Simulation summary

optB88-vdW//rev-vdW-DF2 gives the reaction NH3* → NH2* + H* on Ru(0001) precovered with 0.6 cymene per nm² (1.59 nm² cell, cymene: p-cymene) (remark: the same calculation in rev-vdW-DF2 missed its lab check on clean surfaces' barriers) an activation barrier from the adsorbed reactant of 1.30 eV and a reverse activation barrier from the separately adsorbed products of 1.46 eV. r2SCAN+rVV10//rev-vdW-DF2 gives the decomposition of surface-bound CH₃CH(CH₂)OH to surface-bound CH₃CH(CH)OH and hydrogen adatom on Rh(111) (remark: the same calculation in rev-vdW-DF2 missed its lab check; the slab's lower magnetic state isn't used) an activation barrier from the adsorbed reactant of 0.30 eV. rev-vdW-DF2 predicts that the reaction Ni(CH2CHCH2)(Cp)* → Ni(cyclo[CCHCHCHCH])(CH2CHCH2)* + H* on Al/Ni-terminated NiAl(110) precovered with 12.8 Al per nm² (0.94 nm² cell) (remark: this method missed its lab check on clean surfaces' barriers) has an activation barrier from the adsorbed reactant of 1.13 eV and an energy of the transition state relative to the gas-phase reactant of 0.36 eV. rev-vdW-DF2 predicts that the reaction C6H6* → CHCHCHCHCHCH* on Mo(110) (remark: this method missed its lab check) has an activation barrier from the adsorbed reactant of 1.04 eV and an energy of the transition state relative to the gas-phase reactant of -1.47 eV. optB88-vdW//rev-vdW-DF2 gives the reaction Ti(CH3CH(CH3)O)(NH)* → Ti(CH3CH(CH3)OH)N* on N/Ti-terminated TiN(100) (remark: the same calculation in rev-vdW-DF2 missed its lab check) an activation barrier from the adsorbed reactant of 2.35 eV. r2SCAN+rVV10//rev-vdW-DF2 predicts that Ta(CH₃)₂NCl₂* dissociation into Ta(CH₃)NCl₂* + CH₃* on the nitrogen-terminated (101̄1) surface of ε-TaN (remark: the same calculation in rev-vdW-DF2 missed its lab check) has an activation barrier from the adsorbed reactant of 0.41 eV. optB88-vdW//rev-vdW-DF2 gives the reaction Al(CH3CH(CH2)CH3)2(acac)* → Al(CH3CH(CH2)CH3)(acac)* + CH3CH(CH2)CH3* on Al/Rh-terminated RhAl(110) (acac: acetylacetonate) (remark: the same calculation in rev-vdW-DF2 missed its lab check; only an estimate, as no saddle converged) an activation barrier from the adsorbed reactant of 0.42 eV and an energy of the transition state relative to the gas-phase reactant of -1.43 eV. rev-vdW-DF2 predicts that Al(N(CH₃)₂)2Cl* decomposition to Al(N(CH₃)₂)2* + Cl* on the Al termination of Al₃Ti(110) (remark: this method missed its lab check) has an activation barrier from the adsorbed reactant of 0.40 eV and an energy of the transition state relative to the gas-phase reactant of -2.42 eV. RPBE//rev-vdW-DF2 predicts that the reaction Zn(C2H5)F* → ZnF* + C2H5* on Ir(111) has an activation barrier from the adsorbed reactant of 0.55 eV and an energy of the transition state relative to the gas-phase reactant of 0.15 eV. r2SCAN+rVV10//rev-vdW-DF2 gives the reaction Cu(dmap)2* → Cu(CH3N(CH3)CH2CH(CH2)O)(dmap)* + H* on Al-terminated θ-CuAl2(001) precovered with 3.8 CH3 per nm² (1.83 nm² cell, dmap: 1-dimethylamino-2-propoxide) (remark: the same calculation in rev-vdW-DF2 missed its lab check on clean surfaces' barriers; the surface itself rearranges; the layer rearranges into a higher form than its reference, and a lower one may exist; the search may have missed a lower arrangement of the layer) an activation barrier from the adsorbed reactant of 1.52 eV and an energy of the transition state relative to the gas-phase reactant of -3.36 eV. RPBE//rev-vdW-DF2 predicts that the reaction AlH(EtCp)* → AlH* + (EtCp)* on Al-terminated RuAl(100) (remark: DFT didn't follow the whole path) has an activation barrier from the adsorbed reactant of 0.54 eV. r2SCAN+rVV10//rev-vdW-DF2 predicts that dissociation of adsorbed CH₃OH into adsorbed CH₃O and an adsorbed H atom on Si-terminated PtSi(011) (axes b < a < c) (remark: the same calculation in rev-vdW-DF2 missed its lab check) has an activation barrier from the adsorbed reactant of 0.33 eV and an energy of the transition state relative to the gas-phase reactant of -0.69 eV. r2SCAN+rVV10//rev-vdW-DF2 gives the reaction SiHI* → SiH* + I* on Si-terminated hexagonal MoSi2(10-11) (remark: the same calculation in rev-vdW-DF2 missed its lab check; the surface itself rearranges) an activation barrier from the adsorbed reactant of 0.35 eV. RPBE//rev-vdW-DF2 gives the dissociation of adsorbed CH₂NH₂ into adsorbed CHNH₂ and adsorbed H on the Si-terminated (021) surface of C49-TiSi₂ (indexed with a < c < b) an activation barrier from the adsorbed reactant of 1.47 eV. RPBE//rev-vdW-DF2 gives the elementary step BH₂OCH(CH₂N(CH₃)₂)(CH₃)* → BHOCH(CH₂N(CH₃)₂)(CH₃)* + H* on the (111) surface of nickel an activation barrier from the adsorbed reactant of 0.02 eV and an energy of the transition state relative to the gas-phase reactant of 0.02 eV. RPBE//rev-vdW-DF2 gives the reaction HCHO* → HCO* + H* on Si-terminated Mo3Si(110) an activation barrier from the adsorbed reactant of 0.66 eV and an energy of the transition state relative to the gas-phase reactant of 0.00 eV. r2SCAN+rVV10//rev-vdW-DF2 gives the surface dissociation step CH₃CCH₂* + * → CH₂CCH₂* + H* on Ni/Si-terminated NiSi(111) (remark: the same calculation in rev-vdW-DF2 missed its lab check) an activation barrier from the adsorbed reactant of 1.67 eV. r2SCAN+rVV10//rev-vdW-DF2 gives the reaction SiF2I* → SiFI* + F* on Si-terminated tetragonal WSi2(112) (remark: the same calculation in rev-vdW-DF2 missed its lab check) an activation barrier from the adsorbed reactant of 0.38 eV. RPBE//rev-vdW-DF2 predicts that the surface dissociation step HCN* + * → CH* + N* on Al/Ir-terminated IrAl(110) has an activation barrier from the adsorbed reactant of 1.41 eV and an energy of the transition state relative to the gas-phase reactant of 0.91 eV.